First-principles data

When LiO6Pb2Sc in R3 is calculated with r²SCAN, the static dielectric constant is 17.8.
When Cd2Hg2Mg2S5Te in C2 ([010] axis strained uniaxially by +3%) is calculated with MACE-MPA-0 (machine-learned potential), the lowest optical phonon at the zone centre (negative if imaginary) is 10.89 cm⁻¹.